Calculated properties

| Compound | Space group | Method | V_zz at the Tl nucleus [×10²¹ V/m²] | (V_xx − V_yy)/V_zz at the Tl site | V_zz at the Y nucleus [×10²¹ V/m²] | (V_xx − V_yy)/V_zz at the Y site |
|---|---|---|---|---|---|---|
| K3TlY2O6 | C2/m | DFT (r2SCAN) | 11.0 | 0.04 | 6.77 | 0.00 |